{"compound": "reaction Ru(tmm)(CO)3* → Ru(CO)3* + tmm* on Ru(0001) precovered with 3.1 tmm per nm²", "system": "1.59 nm² cell, tmm: trimethylenemethane", "method": "rev-vdW-DF2", "remark": "this method missed its lab check on clean surfaces' barriers; only an estimate, as no saddle converged; it binds differently on the clean surface; the clean surface's value is doubtful", "change in transition-state energy from the clean surface, with both energies relative to the gas [eV]": 4.73}
{"compound": "the reaction CH3OH* → CH3O* + H* on Mo(110) precovered with 2.3 (Cp) per nm²", "system": "1.75 nm² cell", "method": "rev-vdW-DF2", "remark": "this method missed its lab check on clean surfaces' barriers; the barrier may be too high, as the path starts above the reactants' lowest state; the clean surface's cell may differ in width", "change in transition-state energy from the clean surface, with both energies relative to the gas [eV]": 0.26}
{"compound": "reaction Rh(cod)(Cp)* → Rh(cyclo[CH2CH2CHCHCH2CHCHCH])(Cp)* + H* on Rh(111) precovered with 5.1 H per nm²", "system": "1.57 nm² cell, cod: 1,5-cyclooctadiene", "method": "RPBE//rev-vdW-DF2", "change in transition-state energy from the clean surface, with both energies relative to the gas [eV]": 0.13}